Simulation summary

PBEsol run on SnGe3Si3C (space group Pm, #6) finished: energy relative to the composition-weighted average of Ge4Si3C and Sn4Si3C in their R3m forms = -19.67 meV atom⁻¹